{"formula": "Al1 Cd1 In1 Se4", "case": "atomically thin sheet", "xc": "TPSS", "hole mass (harmonic mean over directions) [m_e]": 0.585}
{"formula": "Sr2CdP2", "sg": "Ibam", "case": "on the lattice of Sr2ZnP2", "xc": "PBE+D3", "hole mass (harmonic mean over directions) [m_e]": 0.368}
{"formula": "Al2 Ga1 N4 Y1", "sg": "P4̄2m", "case": "under +5.4% shear between [110] and [001]", "xc": "TPSS", "hole mass (harmonic mean over directions) [m_e]": 1.732}
{"formula": "wurtzite AlSb", "case": "under biaxial strain of +1% in the (112̄0) plane", "xc": "PBEsol", "hole mass (harmonic mean over directions) [m_e]": 0.202, "energy relative to the unstrained cell [meV/atom]": 1.946, "mean in-plane stress, positive in tension [GPa]": 1.082, "observed": "unstrained AlSb (zincblende, F-43m): hole mass 0.4 m_e (300 K)"}
{"formula": "Al1 Ga1 O3", "sg": "R3c", "case": "under biaxial strain of +0.5% in the (0001) plane", "xc": "r²SCAN", "hole mass (harmonic mean over directions) [m_e]": 1.561}
{"formula": "O6 Pb2 Sn1 Ti1", "sg": "Pmm2", "xc": "LAK", "hole mass (harmonic mean over directions) [m_e]": 0.627}
{"formula": "ordered Ga₀.₂Al₀.₈Sb", "sg": "R3m", "xc": "PBE", "hole mass (harmonic mean over directions) [m_e]": 0.114}
{"formula": "B3 N2 P1", "sg": "P6̄m2", "xc": "LAK", "remark": "doubtful: the gap is so narrow that the bands may be inverted", "hole mass (harmonic mean over directions) [m_e]": 0.065}